1. Ga3F8 (gallium fluoride) in Immm: DFT (r2SCAN) formation enthalpy -2.8 eV per atom
2. CoRh3 in P63/mmc: DFT (r2SCAN) formation enthalpy 0.0 eV per atom
3. ScNb2AlB4 (scandium niobium aluminum boride) in P6_3/mmc: DFT (r2SCAN) formation enthalpy -0.8 eV per atom
4. Na2LaAcO2N2H2 in C2/m: DFT (r2SCAN) formation enthalpy -1.6 eV per atom
5. Ta4Pt4C3 (tantalum platinum carbide) in P-3m1, no spin: DFT (r2SCAN) formation enthalpy -0.4 eV per atom
6. InGa2N3 (indium gallium nitride) in Cmc2_1: hybrid DFT (HSE06) formation enthalpy -0.3 eV per atom
7. PtSnS4 (platinum tin sulfide) in P-3m1: r2SCAN+rVV10 formation enthalpy -0.5 eV per atom
8. paraelectric SbSI in Pnma: r2SCAN+rVV10 formation enthalpy -0.4 eV per atom; vs observed: SbSI (phase not stated): formation enthalpy -25.4 kcal/mol (vapour pressure measurement)
9. LiSc2Te4 (lithium scandium telluride) in Fd-3m: r2SCAN+rVV10 formation enthalpy -1.2 eV per atom
10. CsSbSe2 in P2_1/c: DFT (r2SCAN) formation enthalpy -0.8 eV per atom
11. intermetallic YbAgGa2 in Pnma: DFT (r2SCAN) formation enthalpy -0.5 eV per atom
12. intermetallic LaRh in Cmcm: DFT (r2SCAN) formation enthalpy -0.8 eV per atom; vs observed: formation enthalpy -113 kJ/mol (298 K, high temperature calorimetry)
13. Ho8Ga15Sb in P-6m2: hybrid DFT (HSE06) formation enthalpy -0.7 eV per atom
14. Ti3Mo2N6 (titanium molybdenum nitride) in R-3m: DFT (r2SCAN) formation enthalpy -1.1 eV per atom
15. BaCaNi3Ge2 (barium calcium nickel germanide) in Pmma: DFT (r2SCAN) formation enthalpy -0.5 eV per atom
16. intermetallic YCu4Au in F-43m: DFT (r2SCAN) formation enthalpy -0.3 eV per atom
17. Cu4GeO4 in I-4m2: hybrid DFT (HSE06) formation enthalpy -0.8 eV per atom
18. NiPd6Bi4Te4 (nickel palladium bismuth telluride) in P3m1: DFT (r2SCAN) formation enthalpy -0.3 eV per atom
19. Cs7Zn12InSe16 (cesium zinc indium selenide) in Cm: hybrid DFT (HSE06) formation enthalpy -1.0 eV per atom
20. KTi2VSb5 (potassium titanium vanadium antimonide) in Cmmm: r2SCAN+rVV10 formation enthalpy -0.4 eV per atom
21. Cu2AlBTe4 in I-4: hybrid DFT (HSE06) formation enthalpy -0.2 eV per atom
22. SrSnTe2 in R-3m: r2SCAN+rVV10 formation enthalpy -1.1 eV per atom
23. HgZn15Ge15Sb32Po in P-4: HSEsol formation enthalpy 0.0 eV per atom
24. Pd11Ag24Bi in Cm: DFT (r2SCAN) formation enthalpy -0.1 eV per atom
25. Zr24IrO47 (zirconium iridium oxide) in P1: DFT (r2SCAN) formation enthalpy -3.6 eV per atom
26. Li2Sn3O7 (lithium tin oxide) in Pnma: r2SCAN+rVV10 formation enthalpy -1.9 eV per atom
27. RbAlTaO3F3 in Ima2: DFT (r2SCAN) formation enthalpy -3.4 eV per atom
28. LaAl3Te6 (lanthanum aluminum telluride) in I422: DFT (r2SCAN) formation enthalpy -0.9 eV per atom
29. In2Ta3S6 (indium tantalum sulfide) in P-62m: DFT (r2SCAN) formation enthalpy -1.1 eV per atom
30. CuInHfS3 (copper indium hafnium sulfide) in Cmcm: r2SCAN+rVV10 formation enthalpy -1.1 eV per atom
31. NaCuAl2Si (sodium copper aluminum silicide) in P4/nmm: DFT (r2SCAN) formation enthalpy -0.1 eV per atom
32. Al7O2 (aluminum oxide) in P-3m1: r2SCAN+rVV10 formation enthalpy -1.1 eV per atom